Compound, Space group, System, Method, Remark, Result
C₁₀H₁₂Sb₂O₄, #2, -, r²SCAN+D4, doubtful, directional harmonic mean hole mass ⟨1/m_h*⟩⁻¹ 4.655 m₀
ordered Mg₀.₄Hg₀.₄Zn₀.₂Te, #119, (001) plane strained biaxially by +2%, vdW-DF-C09, -, directional harmonic mean hole mass ⟨1/m_h*⟩⁻¹ 0.204 m₀
C₆HCl₂N₃O₆, #5, at p = 1.5 GPa, TASK, doubtful, directional harmonic mean hole mass ⟨1/m_h*⟩⁻¹ 5.035 m₀
Pb₇STe₆, #12, (001) plane strained biaxially by -0.5%, r²SCAN, -, directional harmonic mean hole mass ⟨1/m_h*⟩⁻¹ 0.133 m₀; E(ε) − E(0) 0.470 meV atom⁻¹; mean in-plane normal stress in the tension-positive convention -0.431 GPa